| Crystal | Symmetry | System | Method | Remark | Result |
|---|---|---|---|---|---|
| bare (110) face of tungsten | - | reaction HfCp(NMe2)3 → Hf(C5H5)(NMe2)2* + NMe2* (HfCp(NMe2)3 = (cyclopentadienyl)tris(dimethylamido)hafnium) at a full inhibitor layer of C6H6 (bound by C6H6 → C6H5* + ½ H2; 2.7 per nm²), 1.48 nm² cell, gas at 10 Pa | transition-state theory on optB88-vdW//r²SCAN+rVV10 | not checked against measurements; from a constrained structure, not a true saddle; the inhibitors move aside, over an unknown barrier; with estimated vibrations | log10 of the first-order rate constant for reaction of the adsorbed species, in s⁻¹, at 250 °C -19.9 |
| Mo (molybdenum) | Im3̄m | H atom adsorption on the (110) surface, unreconstructed, with the step along [1-11], on the vicinal (5 4 -1) surface with terraces 11.5 Å wide, one H per 8.1 Å of step, with H at the step, bonded to 2 Mo of the step's edge | RPBE on rescaled PBEsol geometries | not checked against measurements | energy relative to the most stable terrace site -0.10 eV |
| (0001)-oriented β-Si₃N₄ functionalized with OH (6.0 nm⁻²) and NH (6.0 nm⁻²) | - | ordered monolayer of the silanetriol C4H12O3Si (O-H* + R-Si(OH)3 → O-Si(OH)2R* + H2O, R = butyl), 4 molecules per nm², 2 per cell | rev-vdW-DF2 | the silanes aren't cross-linked | number of gauche defects in the chains 0 per cell; average number of bonds between adsorbate and surface, N_b 1 per molecule; average distance from the adsorbate's Si to the surface O atoms it is bonded to 1.65 Å |
| amorphous oxide with a metal composition of In:Ga:Zn = 10:1:1 | - | O atom (bonded to 2 In and 1 Zn at 1.92 to 2.11 Å), defect-free, quenched sample 3 | HSE06 on r²SCAN geometries | such values missed their lab check; a learned potential made the glass | NQCC C_Q for ¹⁷O 5.87 MHz |
| antipolar orthorhombic (Pbca) ZrO2 with Lu on 6.25% of the cation sites and Ta on 6.25% of the cation sites | - | stress-free, one quasi-random Zr28Lu2Ta2O64 cell | PBEsol | not checked against measurements | computed band gap (counting any defect levels) 3.60 eV |
| In(NMe2)3 adsorbed on hydroxylated α-Al2O3(0001), with 15.3 bridging OH per nm² | - | coverage 0.73 per nm², intact | ωB97M-V//r²SCAN+rVV10 | not checked against measurements; counts from the monomer, though the vapour can be largely dimers | adsorption energy, defined as E(adsorbate/surface) − E(surface) − E(free adsorbate) -2.29 eV |
| H2O adsorbed on Si-terminated NbSi2(10-12) | - | - | rev-vdW-DF2 | - | nearest surface Nb distance from adsorbate O 2.44 Å; O–H bond distance in the adsorbate 0.98 Å |
| amorphous InGaZnO4 (cooled at 270 K/ps) | - | Ga atom (bonded to 4 O at 1.80 to 1.91 Å) (the higher in coupling of 2 such), defect-free, quenched sample 1 | HSE06 on r²SCAN geometries | such values missed their lab check; a learned potential made the glass | ⁷¹Ga quadrupole coupling constant (C_Q) 24.2 MHz |
| rock salt-type AlN:Zn,W (6.25% Zn, 2.08% W, relative to all cations) | - | stress-free, one quasi-random Al44Zn3WN48 cell | LDA | the same calculation in HSE06 missed its lab check | computed band gap (counting any defect levels) 1.22 eV |
| the aqueous cleavage of the Si-N bond of SiF3-NHSiH3 (a cluster model of silicon nitride) by F⁻ | - | 1 further explicit water, etchant at 1 mol/L, associative path | r²SCAN-D4/SMD//B3LYP-D4 | this method missed its lab check; with so few waters the separated reactants lie too high, so the etchant seems too reactive | reactant-complex free energy at 25 °C, referenced to the free reactants -4.7 kJ/mol; free energy of the Si–F bond-forming transition state TS1 relative to the isolated reactants at 25 °C 2.4 kJ/mol; free energy of intermediate 1 (adduct) at 25 °C with respect to the separated reactants -77.6 kJ/mol; Gibbs free energy of TS2 (Si–O bond formation with H transfer) relative to the separated reactants at 25 °C -18.0 kJ/mol; G(INT2, adduct) − G(separated reactants) at 25 °C -88.6 kJ/mol; G(TS3, Si-N breaking) − ΣG(isolated reactants) at 25 °C -73.2 kJ/mol |
| H-terminated Si(100)-(2×1) (one H per dimer atom) | - | etch step (*O)(*Si)(*SiH)SiH + H(g) → (*O)(*SiH)SiH2 + *Si• (H• breaking the Si-Si back bond; O inserted in one of its back bonds), 1.18 nm² cell | HSE06-D3(BJ)//r²SCAN+rVV10 | its k-points omit Γ, so the gap may be too wide | computed electronic band gap of the thin slab prior to the step, with surface states included 2.29 eV; E_HOMO − E_vac of the slab before reaction -5.60 eV; E_LUMO − E_vac of the slab before reaction -3.31 eV; computed E_LUMO − E_HOMO of the reacted thin slab (surface states counted, any gas product removed) 1.34 eV; highest occupied energy level of the slab relative to vacuum after the reaction step and removal of any gaseous product -4.99 eV; lowest unoccupied energy level of the slab relative to vacuum after the reaction step and removal of any gaseous product -3.66 eV |
| the gas-phase ion-pair formation e⁻ + C5Me5 → C10H14⁺ (SMILES C=C1C(C)=C(C)C(C)=C1C) + H⁻ + e⁻ | - | parent molecule: pentamethylcyclopentadienyl radical | PBE0-D3(BJ)//ωB97X-D3(BJ) | not checked against measurements | 0 K thermochemical threshold energy 8.58 eV |
| 4H-silicon carbide | - | oxygen–boron complex (O_C–B_Si), in its lowest form at each charge | HSE06 | not checked against measurements | (+1/0) level relative to the valence band maximum 2.78 eV; rate of change with pressure of E_T − E_V for the (+1/0) level 5 meV/GPa; pressure coefficient of the energy separation from the (+1/0) level up to the CBM -3 meV/GPa |
| SrNb₄O₆ | P4/mmm | r2SCAN structure | PBEsol + Boltzmann transport with a constant relaxation time | the same calculation in r2SCAN missed its lab check on Hall coefficients for a constant mean free path; the mean Hall coefficient's sign depends on the scattering that is assumed; so anisotropic that a polycrystal's value can lie far from the mean; numerically unsure, as it hardly conducts in one direction | ordinary R_H at 295 K (H ∥ a, low-field limit, negative if electron-like) 1.71 ×10⁻¹⁰ m³/C; low-field ordinary Hall coefficient R_H at 295 K for B ∥ c -2.38 ×10⁻¹⁰ m³/C; ordinary R_H at 295 K (low-field limit, directional average, negative if electron-like) 0.349 ×10⁻¹⁰ m³/C |
| wurtzite GaN | P63mc | P on N's site next to interstitial Ga, charge +1 | r2SCAN | - | net Bader charge of one nitrogen atom located 4.1 Å from the centre of the defect -1.60 e |
| polar orthorhombic (Pca21) Hf0.5Zr0.5O2 with Sc on 6.25% of the cation sites and compensating vacancies on 1.56% of the O sites | - | (001) film at +2% biaxial strain, one quasi-random Hf15Zr15Sc2O63 cell, single domain, axis 1 the long one and 3 along the polarization as counted from fluorite | LDA | not checked against measurements | effective piezoelectric coefficient d33,f of a clamped film along the film normal -5.59 pm/V |